DFT results

| Compound | Symmetry | System | Functional | Remark | Result | observed |
|---|---|---|---|---|---|---|
| hexagonal ordered W₀.₅Mo₀.₅PCl | P6̄m2 | under 1.5 GPa pressure | DFT (PBE) | - | mean density of states in a window of roughly ±0.2 eV centred on E_F 0.669 states/eV per atom | - |
| orthorhombic Ta₂Se₅ | Cmmm | under 2 GPa pressure | DFT (PBE) | doubtful: the average over energy may be far from the value at the Fermi level itself, and can even change the other way | mean density of states in a window of roughly ±0.2 eV centred on E_F 0.586 states/eV per atom | - |
| tetragonal ordered In₀.₈Ga₀.₂P | I4̄m2 | - | HSE06 hybrid DFT | - | theoretical energy band gap 1.35 eV | In0.8Ga0.2P (alloy, F-43m): band gap = 1.54 eV (single crystal, 300 K, direct, absorption) |
| Cu2InAlO4 | P2/m | - | DFT (PBEsol) | - | effective mass of electrons 0.57 m₀ | - |
| tetragonal NaBr₂F | P4/mmm | - | PET-MAD-S 1.6 (machine-learned potential) | - | lowest Γ-point phonon frequency excluding acoustic modes (imaginary reported as negative) 53.19 cm-1 | - |
| monoclinic TaNbO₅ | Pm | +2.4% isotropic strain within the (010) plane | DFT (PBE) | - | a 3.959 angstrom; cell length b 3.845 angstrom; unit-cell edge length c 7.005 angstrom; theoretical density 5.730 g/cm3; mean NN distance 1.922 angstrom; shortest Ta–X distance (X in the first shell) 1.932 angstrom | - |
| trigonal ordered NbSSe₀.₅Te₀.₅ | P3m1 | - | DFT-LDA | - | V/N 20.6 Å³/atom | - |
| monoclinic ordered CdSe₀.₃₇₅Te₀.₆₂₅ | Pm | -3.6% [010] uniaxial strain | r2SCAN meta-GGA | - | first-shell Te bond distance (max.) 2.843 angstrom; ⟨ε_⊥⟩ 1.215 % | - |
| KCuH3 | I4/mcm | +2.4% uniaxial strain along [110], other dimensions held | PET-OMat-S+D3(BJ) (machine-learned potential) | - | lowest Γ-point phonon frequency excluding acoustic modes (imaginary reported as negative) 102.7 cm-1 | - |
| cubic NaBr | Fm3̄m | same cell size and shape as NaCl | MS2 | - | effective mass of electrons 0.32 m₀ | - |
| monoclinic La₃LuO₆ | Cm | - | BLYP+D3(BJ)-ATM | - | V/N 15.6 Å³/atom | - |
| monoclinic In₄Ga₂P₅As | Pm | +2% isotropic strain within the (100) plane | optB88-vdW | - | theoretical energy band gap 0.14 eV | - |
| monoclinic AuScCl₄ | C2/m | - | DFT (PBE) | doubtful: it includes the strain energy of another functional's geometry | heat of formation -1.39 eV/atom | - |
| rhombohedral ordered Mg₀.₅Zn₀.₅HfO₃ | R3 | - | DFT (PBEsol) | - | stiffness matrix element C33 225.5 GPa; stiffness matrix element C44 49.44 GPa; Poisson's ratio ν_H in the Hill approximation 0.331; v_L (polycrystal) 5.557 km s⁻¹; speed of sound (shear waves, polycrystal) 2.795 km s⁻¹; θ_D from the mean sound velocity 414.2 K | - |
| In5GaP5Sb | P3m1 | on the lattice of In5GaAs5Sb | r2SCAN meta-GGA | - | B_0 42 GPa | - |
| orthorhombic RbPbI₂Br | Pmmm | under 2 GPa pressure | PBE+D3(BJ) | - | hole effective mass (harmonic mean over directions) 0.296 m₀ | - |
| monoclinic ordered Sn₀.₇₅Ge₀.₂₅O₂ | C2/m | +4.5% isotropic strain within the (010) plane | DFT (PBEsol) | - | effective mass of electrons 0.18 m₀ | - |
| monoclinic InB₇N₈ | Cm | - | PET-MAD-S 1.6+D3(BJ) (machine-learned potential) | without LO-TO splitting | top zone-centre optical mode 1453 cm-1 | - |
| tetragonal KClF₄ | I4/mcm | - | PBEsol+D3(BJ) | - | effective mass of electrons 1.57 m₀ | - |
| tetragonal ordered Mg₀.₅Cd₀.₅CuO₂ | P4mm | - | DFT-LDA | - | mean density of states in a window of roughly ±0.2 eV centred on E_F 0.282 states/eV per atom | - |
| Mo4IrPt2Ag | Pmm2 | +1.5% biaxial strain in the (001) plane | r2SCAN meta-GGA | - | a 2.784 angstrom; cell length b 4.557 angstrom; unit-cell edge length c 9.816 angstrom; theoretical density 14.32 g/cm3; mean NN distance 2.764 angstrom; shortest Ir–X distance (X in the first shell) 2.742 angstrom | - |
| cubic Pd₃Al | Pm3̄m | - | SevenNet-l3i5 (machine-learned potential) | - | V/N 15.0 Å³/atom | - |
| tetragonal AgBiOTe | P4/nmm | - | SevenNet-l3i5 (machine-learned potential) | - | heat of formation -0.59 eV/atom | - |
| WC-type MoP | - | under 1.5 GPa pressure | DFT (PBEsol) | - | a 3.201 angstrom; unit-cell edge length c 3.171 angstrom; theoretical density 7.489 g/cm3; mean NN distance 2.435 angstrom; shortest P–X distance (X in the first shell) 2.435 angstrom; first-shell P bond distance (max.) 2.435 angstrom | MoP (P-6m2) at ambient pressure: density = 7.34 g/cm³; MoP (WC type, P-6m2) at ambient pressure: a = 3.223, c = 3.191 Å |